Computed values

FeNiRhCu (#216) / DFT (r2SCAN) / Re εr at 633 nm wavelength: -0.44 / dielectric loss factor ε″ at 633 nm wavelength: 38
TmCuSn (#194) / DFT (r2SCAN) / Re εr at 633 nm wavelength: -5.9 / dielectric loss factor ε″ at 633 nm wavelength: 18
ordered Hf₀.₅Zr₀.₅Sb₀.₅As₀.₅ (#186) / DFT (r2SCAN) / Re εr at 633 nm wavelength: 4.3 / dielectric loss factor ε″ at 633 nm wavelength: 17
NbMn₂ (#227) / DFT (r2SCAN) / Re εr at 633 nm wavelength: -0.81 / dielectric loss factor ε″ at 633 nm wavelength: 26
W2MnB2 (P4/mbm) / DFT (r2SCAN) / Re εr at 633 nm wavelength: 0.01 / dielectric loss factor ε″ at 633 nm wavelength: 24
AgAl3 (P2/c) / DFT (r2SCAN) / Re εr at 633 nm wavelength: -28 / dielectric loss factor ε″ at 633 nm wavelength: 27
Ti₄SnC₂Te (#187) / DFT (r2SCAN) / Re εr at 633 nm wavelength: 2.8 / dielectric loss factor ε″ at 633 nm wavelength: 15
Ba₂AgAu₂ (#71) / DFT (r2SCAN) / Re εr at 633 nm wavelength: -4.9 / dielectric loss factor ε″ at 633 nm wavelength: 12
Mg₂InBi (#123) / r2SCAN+rVV10 / Re εr at 633 nm wavelength: -11 / dielectric loss factor ε″ at 633 nm wavelength: 22
CaPd₁₂B₄ (#204) / DFT (r2SCAN) / Re εr at 633 nm wavelength: -4.6 / dielectric loss factor ε″ at 633 nm wavelength: 23
La₂Au₂Zn (#127) / DFT (r2SCAN) / Re εr at 633 nm wavelength: -6.8 / dielectric loss factor ε″ at 633 nm wavelength: 10
BaAgInSn2 (I-4m2) / DFT (r2SCAN) / Re εr at 633 nm wavelength: 6.1 / dielectric loss factor ε″ at 633 nm wavelength: 27
ScPd6In8 (R-3) / DFT (r2SCAN) / Re εr at 633 nm wavelength: 3.5 / dielectric loss factor ε″ at 633 nm wavelength: 24
YPtGe2 (Immm) / DFT (r2SCAN) / Re εr at 633 nm wavelength: 5.8 / dielectric loss factor ε″ at 633 nm wavelength: 20
PdPtZn₂ (#123) / DFT (r2SCAN) / Re εr at 633 nm wavelength: -5.6 / dielectric loss factor ε″ at 633 nm wavelength: 13
LaPdCuP₂ (#119) / DFT (r2SCAN) / Re εr at 633 nm wavelength: 6.1 / dielectric loss factor ε″ at 633 nm wavelength: 15